Simulation summary

Q: What does HSE06+D3(BJ) give for monoclinic Ga5InSe5S in Cm (at a pressure of 1 GPa)?
A: The calculated lowest direct bandgap is 1.764 eV.